First-principles data

RPBE run on Ti5Si3 (P63/mcm), interstitial O next to a vacancy of Ti, vacancy on the 4d Ti site (remark: not checked against measurements; a lower pair with a displaced host atom isn't counted; only metastable, as the same atoms are lower as a pair) finished: E_f − E_f,min for O sites, Ti-rich limit bounded by zero native defect formation energy = 5.88 eV, E_f − E_f,min for O sites, Si-rich limit bounded by zero native defect formation energy = 4.45 eV, E_f − E_f,min for O sites at mid-range chemical potentials = 5.17 eV